First-principles data

We ran RPA+rSE@PBEsol//r²SCAN+rVV10 on SiMe3Cl adsorbed on α-cristobalite SiO2(101) with 4.9 Si-CH3 per nm² (undissociated, 0.61 molecules/nm²) (remark: not checked against measurements) and found that its E_ads (negative for stable adsorption) is -0.30 eV.